First-principles data

At the LAK on r²SCAN geometries level, an In atom (bonded to 5 O; 3.95 Å from the defect) at an O vacancy (charge 0; the missing O was bonded to 3 In; nearest metals In at 1.7 Å, In at 2.0 Å, In at 2.1 Å, In at 3.7 Å and In at 3.7 Å) in indium gallium oxide (amorphous, 3 In per 1 Ga) (remark: such values missed their lab check, which had only other elements; a learned potential made the glass; the structure isn't a minimum in HSE06; it may ionize in a larger cell) shows a quadrupole coupling constant C_Q of ¹¹⁵In of 178 MHz.
At the r²SCAN level, an In atom (bonded to 5 O; 3.42 Å from the defect) at an O vacancy holding one H (charge +1; as H on metal; the missing O was bonded to 1 In and 2 Ga; nearest metals Ga at 1.7 Å, Ga at 1.9 Å, In at 2.2 Å, Ga at 3.4 Å and In at 3.4 Å) in amorphous In-Ga-Zn oxide (In:Ga:Zn = 1:4:1) (remark: such values missed their lab check, which had only other elements; a learned potential made the glass) shows a quadrupole coupling constant C_Q of ¹¹⁵In of 256 MHz and an electric field gradient asymmetry parameter of 0.74.
At the r²SCAN level, an In atom (bonded to 5 O at 2.06 to 2.23 Å) in underdense amorphous InGaZnO4 of density 5.24 g/cm³ (defect-free, quenched sample 4) (remark: such values missed their lab check, which had only other elements; a learned potential made the glass) shows a quadrupole coupling constant C_Q of ¹¹⁵In of -156 MHz and an electric field gradient asymmetry parameter of 0.80.
At the r²SCAN level, an In atom (bonded to 6 O at 2.14 to 2.39 Å) in indium zinc oxide (amorphous, 5 In per 1 Zn) (defect-free, quenched sample 2) (remark: such values missed their lab check, which had only other elements; a learned potential made the glass; the sign means little, as η is near 1) shows a quadrupole coupling constant C_Q of ¹¹⁵In of -117 MHz and an electric field gradient asymmetry parameter of 0.95.
At the r²SCAN level, an In atom (bonded to 6 O; 3.39 Å from the defect) at an O vacancy (charge 0; the missing O was bonded to 1 In, 1 Ga and 2 Zn; nearest metals Ga at 1.7 Å, Zn at 1.7 Å, In at 1.8 Å, Zn at 2.3 Å and In at 3.4 Å) in amorphous In-Ga-Zn oxide (In:Ga:Zn = 1:1:2) (remark: such values missed their lab check, which had only other elements; a learned potential made the glass) shows a quadrupole coupling constant C_Q of ¹¹⁵In of 362 MHz and an electric field gradient asymmetry parameter of 0.63.
According to LAK on r²SCAN geometries, an In atom (bonded to 6 O; to 5 O without the defect; 2.63 Å from the defect) at interstitial H (charge -1; as a hydroxyl; nearest metals Zn at 2.3 Å, Zn at 2.4 Å, Ga at 2.5 Å, Ga at 2.6 Å and In at 2.6 Å) in amorphous multicomponent oxide with In, Ga and Zn cations in a mole ratio of 3:1:1 (remark: such values missed their lab check, which had only other elements; a learned potential made the glass; it may ionize in a larger cell; metals trap two of the electrons, and in HSE06 such forms are almost never as stable as charge +1) has a quadrupole coupling constant C_Q of ¹¹⁵In of 175 MHz.
At the LAK on r²SCAN geometries level, an In atom (with a share of the trapped electrons; neighbours O at 2.06, 2.21 and 2.24 Å; nearest metal In at 2.84 Å; 4.22 Å from the defect) at interstitial H (charge -1; as a hydroxyl; nearest metals Zn at 2.4 Å, In at 2.6 Å, In at 2.6 Å, In at 3.0 Å and In at 3.0 Å) in amorphous multicomponent oxide with In, Ga and Zn cations in a mole ratio of 4:2:3 (remark: such values missed their lab check, which had only other elements; a learned potential made the glass; it may ionize in a larger cell; metals trap two of the electrons, and in HSE06 such forms are almost never as stable as charge +1; includes a lasting rearrangement of the glass) shows a quadrupole coupling constant C_Q of ¹¹⁵In of -391 MHz and an electric field gradient asymmetry parameter of 0.69.
At the LAK on r²SCAN geometries level, an In atom (bonded to 6 O; 3.56 Å from the defect) at interstitial H (charge -1; as a hydroxyl; nearest metals Ga at 2.3 Å, In at 2.4 Å, In at 2.6 Å, Zn at 2.7 Å and In at 2.9 Å) in amorphous In-Ga-Zn oxide (In:Ga:Zn = 2:1:2) (remark: such values missed their lab check, which had only other elements; a learned potential made the glass; metals trap two of the electrons, and in HSE06 such forms are almost never as stable as charge +1) shows a quadrupole coupling constant C_Q of ¹¹⁵In of 136 MHz.
According to HSE06 on r²SCAN geometries, an In atom (bonded to 6 O; 3.37 Å from the defect) at interstitial H (charge -1; as a hydroxyl; nearest metals Ga at 2.7 Å, In at 2.7 Å, In at 2.8 Å, In at 2.9 Å and In at 3.1 Å) in amorphous multicomponent oxide with In, Ga and Zn cations in a mole ratio of 2:2:1 (remark: such values missed their lab check, which had only other elements; a learned potential made the glass; metals trap two of the electrons, and in HSE06 such forms are almost never as stable as charge +1) has a quadrupole coupling constant C_Q of ¹¹⁵In of 253 MHz.
According to LAK on r²SCAN geometries, an In atom (bonded to 6 O at 2.07 to 2.36 Å) in amorphous multicomponent oxide with In, Ga and Zn cations in a mole ratio of 3:1:2 (defect-free, quenched sample 6) (remark: such values missed their lab check, which had only other elements; a learned potential made the glass) has a quadrupole coupling constant C_Q of ¹¹⁵In of 137 MHz.
According to LAK on r²SCAN geometries, an In atom (bonded to 5 O; to 6 O without the defect; 2.49 Å from the defect) at an O vacancy (charge 0; the missing O was bonded to 2 In, 1 Ga and 1 Zn; nearest metals Ga at 1.7 Å, Zn at 1.7 Å, In at 2.5 Å, In at 3.0 Å and Ga at 3.5 Å) in amorphous multicomponent oxide with In, Ga and Zn cations in a mole ratio of 5:1:3 (remark: such values missed their lab check, which had only other elements; a learned potential made the glass) has a quadrupole coupling constant C_Q of ¹¹⁵In of -151 MHz.
According to HSE06 on r²SCAN geometries, an In atom (bonded to 5 O and 1 H; to 6 O without the defect; 2.03 Å from the defect) at an O vacancy holding two H (charge 0; as two H on metals; the missing O was bonded to 1 In, 1 Ga and 2 Zn; nearest metals Zn at 1.7 Å, Ga at 1.9 Å, Zn at 2.3 Å, In at 2.4 Å and Zn at 3.5 Å) in amorphous In-Ga-Zn oxide (In:Ga:Zn = 1:3:2) (remark: such values missed their lab check, which had only other elements; a learned potential made the glass) has a quadrupole coupling constant C_Q of ¹¹⁵In of 152 MHz.